Sr5NbN5 (Pbcm); r²SCAN; electric field gradient V_zz at Nb: -6.05 ×10²¹ V/m²; EFG asymmetry (Nb): 0.45; magnitude of the Nb quadrupole coupling constant: 46.8 MHz; position of the highest-frequency peak in the niobium NQR spectrum: 7.67 MHz
trigonal AgPtSbO₆ (P3̄1c); r²SCAN; electric field gradient V_zz at Ag: 1.13 ×10²¹ V/m²; EFG asymmetry (Ag): 0.00; electric field gradient V_zz at Sb: 7.27 ×10²¹ V/m²; EFG asymmetry (Sb): 0.00; magnitude of the Sb quadrupole coupling constant: 95.5 MHz; position of the highest-frequency peak in the antimony NQR spectrum: 28.6 MHz